Computed values

Q: What does r2SCAN+rVV10 give for the reaction Ga-O + H2O → Ga-OH + H-O of one molecule with one Ga-O bond in non-crystalline InGaZnO$_{4}$ (one representative site: d(Ga–O) = 1.84 Å, attacked Ga neighbors 4 O, leaving O neighbors 2 Ga + 1 Zn, ∠Ga–O–X = 118°, 122° from this bond) (remark: a learned potential made the glass; other bonds change too; the attacked bond doesn't fully break; includes a lasting rearrangement of the glass)?
A: The zero-point energy (ZPE) contribution to the transition state energy, referenced to the isolated molecule and the empty glass is 0.00 eV and the ΔZPE of reaction (vs. free molecule + bare glass) is 0.11 eV.

Q: What does r2SCAN+rVV10 give for an individual Pd adatom on the (2×1) reconstruction of Ge(100) with all dimer atoms singly H-terminated?
A: The shortest distance to an H atom at the transition state of the lowest-barrier hop is 2.06 Å, the height above the topmost atom of the clean surface at the saddle point of the lowest-barrier hop is -1.29 Å, the Bader charge at the transition state for the most favourable hop is -0.06 e and the Hirshfeld spin moment (absolute value) of the diffusing adatom at the top of the lowest hopping barrier is 0.00 μ_B.

Task: estimate the RPBE ΔSCF on r2SCAN+rVV10 geometries result for a C atom (bonded to H and 2 C, and to W of the surface; C-C 1.50 to 1.52 Å, C-surface W 2.24 Å; one of 2 alike) of intact adsorbed RuCp2 on bare W(110) (coverage 0.88 per nm²) (remark: its lab check passed, but had no case like this; partly dissociated, with a bond stretched by over 18%).
Answer: E$_{B}$(C 1s) (E$_{F}$ = 0, calibrated to one experimental line) 283.79 eV

Q: What does HSE06 + a hydrogenic model with r2SCAN's band mass give for F at the Se position in rock-salt lead selenide (remark: spin-orbit coupling matters here, and is left out; this method missed its lab check)?
A: The (+1/0) CTL above the VBM is 0.72 eV and the donor ionization energy (+1/0) is 0.00 eV.

Task: estimate the HSE06 at r2SCAN's lattice result for a N self-interstitial in c-boron nitride (charge state +1, D$_{2d}$ symmetry).
Answer: d(N–N) at the defect 1.236 Å

Q: What does r2SCAN + one-dimensional multiphonon theory with HSE06 coupling give for Mo at the Al position in α-alumina [R$\bar{3}$c, #167] (total magnetic moment 0 μB for q = -3 and 1 μB for q = -4, metastable configuration at q = -3) (remark: a lower electronic state was found; an unsure charge correction; the repulsion is overstated; depends on where the coupling is taken; such values missed their lab check badly, and real capture can be far faster)?
A: The direct NMP electron capture cross section, 300 K, charge state -3 is 2.1e-21 cm².

Task: estimate the B2GP-PLYP-D3(BJ)//ωB97X-D3(BJ) result for gaseous ZrCl4(NCMe) (name: (acetonitrile)tetrachlorozirconium) (remark: not checked against measurements).
Answer: vertical detachment energy of the isomerized anion 3.27 eV

Task: estimate the transition-state theory on RPBE-D3(0) on r2SCAN+rVV10 geometries result for one Se atom on suspended 1H-MoS$_{2}$ monolayer with a closest-spaced top–bottom pair of S vacancies (remark: not checked against measurements; bonds of the sheet break open; only between two bound sites, not for getting free; assumes that the spin changes freely; rough, by a factor of ten or more; no tunnelling).
Answer: lg(k$_{cross}$/s⁻¹) for the barrier through the sheet (from the landing site, 25 °C) -50.3 and lg(k$_{cross}$/s⁻¹) for the barrier through the sheet (from the landing site, 400 °C) -15.3

Q: What does PBEsol on HSE06 geometries give for Ti on Y's site in cubic Y2O3 [Ia-3] (charge +2, spin 1/2, on the Y site with 6 O at a mean 2.28 Å, about C1 symmetry, nucleus: Y with 6 O at 2.21 to 2.40 Å, 2.25 Å from the atom with the most spin) (remark: the isotropic part lacks core polarization)?
A: The isotropic hyperfine constant a of yttrium-89 is 6.72 MHz and the A$_{dip}$(⁸⁹Y) (A∥ = A$_{iso}$ + 2A_dip) is 0.11 MHz.

Task: estimate the PBEsol on HSE06 geometries result for the complex formed by W at the Hf position and Sn at the Hf position in monoclinic hafnium oxide (charge -2, spin 1, about C1 symmetry, nucleus: O with 1 W at 1.99 Å, 1 Hf at 2.04 Å and 1 Sn at 2.28 Å, 1.99 Å from the atom with the most spin).
Answer: isotropic part of the ¹⁷O hyperfine tensor 0.92 MHz, electron–nuclear dipolar coupling constant T for ¹⁷O (A∥ = A$_{iso}$ + 2T) -2.50 MHz and net unpaired spin inside the atomic Voronoi polyhedron 0.070 electrons

Q: What does r2SCAN give for S-substituted AlAs (F-43m, 1.56% S occupancy on the As site, 3.4×10²⁰ cm⁻³) (non-SOC calculation, ordered array of neutral impurities, host at its undoped r2SCAN lattice constants) (remark: not checked against measurements)?
A: The electron–dopant coupling strength (RMS matrix element × cell volume, Δk = 1.11 Å⁻¹, 0.00 eV from the CB edge) is 53 eV Å³.

Q: What does r2SCAN+rVV10 give for an isolated slab with 6 metal-atom layers built from bulk P21/c HfO$_{2}$ in the ($\bar{1}$11) orientation (bare, defects per 44 Å²: 2 Al on Hf and 1 V_O, dopant position: cation layer 1 (surface)) (remark: not checked against measurements)?
A: The mean bond-vector displacement upon doping in cation plane 1 from the face nearest the dopants is 0.81 Å, the mean bond-vector displacement upon doping in cation plane 2 from the face nearest the dopants is 0.12 Å, the mean bond-vector displacement upon doping in cation plane 3 from the face nearest the dopants is 0.03 Å, the mean bond-vector displacement upon doping in cation plane 4 from the face nearest the dopants is 0.02 Å, the mean bond-vector displacement upon doping in cation plane 5 from the face nearest the dopants is 0.01 Å and the mean bond-vector displacement upon doping in cation plane 6 from the face nearest the dopants is 0.01 Å.